Computed values

| Compound | Symmetry | Method | Result |
|---|---|---|---|
| orthorhombic ScAl₂N₃ | Amm2 | PET-MAD, harmonic, on a structure that the potential relaxed and DFT didn't | lowest Γ-point optical phonon frequency from a machine-learned potential (negative if imaginary) 33 cm-1; highest Γ-point phonon frequency without LO-TO splitting (machine-learning potential) 884 cm-1; lowest vibrational wavenumber among modes that double the unit cell (machine-learned force field, negative when imaginary) -57 cm-1; largest imaginary phonon frequency from a machine-learning potential (given as negative, 0 if none) -57 cm-1; phonon ω_max (MLIP) 892 cm-1 |
| InAsSe3 | Pnma | PET-MAD, harmonic, on a structure that the potential relaxed and DFT didn't | lowest Γ-point optical phonon frequency from a machine-learned potential (negative if imaginary) 12 cm-1; highest Γ-point phonon frequency without LO-TO splitting (machine-learning potential) 261 cm-1; lowest vibrational wavenumber among modes that double the unit cell (machine-learned force field, negative when imaginary) 10 cm-1; phonon ω_max (MLIP) 261 cm-1 |
| monoclinic Zn₂Ti₂O₅ | C2/m | PET-MAD, harmonic, on a structure that the potential relaxed and DFT didn't | lowest Γ-point optical phonon frequency from a machine-learned potential (negative if imaginary) 22 cm-1; highest Γ-point phonon frequency without LO-TO splitting (machine-learning potential) 774 cm-1; lowest vibrational wavenumber among modes that double the unit cell (machine-learned force field, negative when imaginary) -25 cm-1; largest imaginary phonon frequency from a machine-learning potential (given as negative, 0 if none) -25 cm-1; phonon ω_max (MLIP) 858 cm-1 |
| SnSi5 | I-4m2 | PET-MAD, harmonic, on a structure that the potential relaxed and DFT didn't | lowest Γ-point optical phonon frequency from a machine-learned potential (negative if imaginary) 8 cm-1; highest Γ-point phonon frequency without LO-TO splitting (machine-learning potential) 510 cm-1; lowest vibrational wavenumber among modes that double the unit cell (machine-learned force field, negative when imaginary) -45 cm-1; largest imaginary phonon frequency from a machine-learning potential (given as negative, 0 if none) -45 cm-1; phonon ω_max (MLIP) 510 cm-1 |
| orthorhombic Zn₃TiO₅ | Pmn2₁ | PET-MAD, harmonic, on a structure that the potential relaxed and DFT didn't | lowest Γ-point optical phonon frequency from a machine-learned potential (negative if imaginary) -114 cm-1; highest Γ-point phonon frequency without LO-TO splitting (machine-learning potential) 721 cm-1; lowest vibrational wavenumber among modes that double the unit cell (machine-learned force field, negative when imaginary) -114 cm-1; largest imaginary phonon frequency from a machine-learning potential (given as negative, 0 if none) -114 cm-1; phonon ω_max (MLIP) 745 cm-1 |
| orthorhombic Ti₅As₂ | Pmc2₁ | PET-OMat, harmonic, on a structure that the potential relaxed and DFT didn't | lowest Γ-point optical phonon frequency from a machine-learned potential (negative if imaginary) 56 cm-1; highest Γ-point phonon frequency without LO-TO splitting (machine-learning potential) 345 cm-1; lowest vibrational wavenumber among modes that double the unit cell (machine-learned force field, negative when imaginary) 27 cm-1; largest imaginary phonon frequency from a machine-learning potential (given as negative, 0 if none) 0 cm-1; phonon ω_max (MLIP) 345 cm-1; MLIP-predicted mean phonon wavenumber 210 cm-1 |
| tetragonal Sr₅P₂O₂ | P4/nmm | PET-MAD, harmonic, on a structure that the potential relaxed and DFT didn't | lowest Γ-point optical phonon frequency from a machine-learned potential (negative if imaginary) 38 cm-1; highest Γ-point phonon frequency without LO-TO splitting (machine-learning potential) 435 cm-1; lowest vibrational wavenumber among modes that double the unit cell (machine-learned force field, negative when imaginary) -39 cm-1; largest imaginary phonon frequency from a machine-learning potential (given as negative, 0 if none) -39 cm-1; phonon ω_max (MLIP) 477 cm-1 |
| monoclinic CaC₂As₂ | Pm | PET-MAD, harmonic, on a structure that the potential relaxed and DFT didn't | lowest Γ-point optical phonon frequency from a machine-learned potential (negative if imaginary) 6 cm-1; highest Γ-point phonon frequency without LO-TO splitting (machine-learning potential) 1470 cm-1; lowest vibrational wavenumber among modes that double the unit cell (machine-learned force field, negative when imaginary) -8 cm-1; phonon ω_max (MLIP) 1501 cm-1 |
| triclinic GeSb₂Se₆ | P1̄ | PET-MAD, harmonic, on a structure that the potential relaxed and DFT didn't | lowest Γ-point optical phonon frequency from a machine-learned potential (negative if imaginary) 19 cm-1; highest Γ-point phonon frequency without LO-TO splitting (machine-learning potential) 284 cm-1; lowest vibrational wavenumber among modes that double the unit cell (machine-learned force field, negative when imaginary) 8 cm-1; largest imaginary phonon frequency from a machine-learning potential (given as negative, 0 if none) 0 cm-1; phonon ω_max (MLIP) 285 cm-1; MLIP-predicted mean phonon wavenumber 126 cm-1 |
| rhombohedral Bi₂Cu₂Se₅ | R3̄m | PET-MAD, harmonic, on a structure that the potential relaxed and DFT didn't | lowest Γ-point optical phonon frequency from a machine-learned potential (negative if imaginary) 7 cm-1; highest Γ-point phonon frequency without LO-TO splitting (machine-learning potential) 242 cm-1; lowest vibrational wavenumber among modes that double the unit cell (machine-learned force field, negative when imaginary) 4 cm-1; largest imaginary phonon frequency from a machine-learning potential (given as negative, 0 if none) 0 cm-1; phonon ω_max (MLIP) 242 cm-1; MLIP-predicted mean phonon wavenumber 118 cm-1 |
| Ta4CuC | Cm | PET-MAD, harmonic, on a structure that the potential relaxed and DFT didn't | lowest Γ-point optical phonon frequency from a machine-learned potential (negative if imaginary) 9 cm-1; highest Γ-point phonon frequency without LO-TO splitting (machine-learning potential) 727 cm-1; lowest vibrational wavenumber among modes that double the unit cell (machine-learned force field, negative when imaginary) 5 cm-1; largest imaginary phonon frequency from a machine-learning potential (given as negative, 0 if none) 0 cm-1; phonon ω_max (MLIP) 744 cm-1; MLIP-predicted mean phonon wavenumber 218 cm-1 |
| monoclinic RuVO₅ | P2/c | a learned potential, harmonic, on a structure that the potential relaxed and DFT didn't | lowest Γ-point optical phonon frequency from a machine-learned potential (negative if imaginary) 76 cm-1; highest Γ-point phonon frequency without LO-TO splitting (machine-learning potential) 945 cm-1; lowest vibrational wavenumber among modes that double the unit cell (machine-learned force field, negative when imaginary) 48 cm-1; largest imaginary phonon frequency from a machine-learning potential (given as negative, 0 if none) 0 cm-1; phonon ω_max (MLIP) 971 cm-1; MLIP-predicted mean phonon wavenumber 415 cm-1 |
| orthorhombic Hf₃MoN₆ | Ibca | PET-MAD, harmonic, on a structure that the potential relaxed and DFT didn't | lowest Γ-point optical phonon frequency from a machine-learned potential (negative if imaginary) 75 cm-1; highest Γ-point phonon frequency without LO-TO splitting (machine-learning potential) 796 cm-1; lowest vibrational wavenumber among modes that double the unit cell (machine-learned force field, negative when imaginary) 64 cm-1; largest imaginary phonon frequency from a machine-learning potential (given as negative, 0 if none) 0 cm-1; phonon ω_max (MLIP) 813 cm-1; MLIP-predicted mean phonon wavenumber 382 cm-1 |
| LuNbO3 | Pbcm | PET-MAD, harmonic, on a structure that the potential relaxed and DFT didn't | lowest Γ-point optical phonon frequency from a machine-learned potential (negative if imaginary) 19 cm-1; highest Γ-point phonon frequency without LO-TO splitting (machine-learning potential) 680 cm-1; lowest vibrational wavenumber among modes that double the unit cell (machine-learned force field, negative when imaginary) 11 cm-1; largest imaginary phonon frequency from a machine-learning potential (given as negative, 0 if none) 0 cm-1; phonon ω_max (MLIP) 680 cm-1; MLIP-predicted mean phonon wavenumber 345 cm-1 |
| tetragonal CoZn₂In | P4̄2₁m | PET-OMat, harmonic, on a structure that the potential relaxed and DFT didn't | lowest Γ-point optical phonon frequency from a machine-learned potential (negative if imaginary) 52 cm-1; highest Γ-point phonon frequency without LO-TO splitting (machine-learning potential) 294 cm-1; lowest vibrational wavenumber among modes that double the unit cell (machine-learned force field, negative when imaginary) 47 cm-1; largest imaginary phonon frequency from a machine-learning potential (given as negative, 0 if none) 0 cm-1; phonon ω_max (MLIP) 294 cm-1; MLIP-predicted mean phonon wavenumber 141 cm-1 |
| GeSi2O2 | C2 | PET-MAD, harmonic, on a structure that the potential relaxed and DFT didn't | lowest Γ-point optical phonon frequency from a machine-learned potential (negative if imaginary) -60 cm-1; highest Γ-point phonon frequency without LO-TO splitting (machine-learning potential) 1201 cm-1; lowest vibrational wavenumber among modes that double the unit cell (machine-learned force field, negative when imaginary) -60 cm-1; largest imaginary phonon frequency from a machine-learning potential (given as negative, 0 if none) -60 cm-1; phonon ω_max (MLIP) 1201 cm-1 |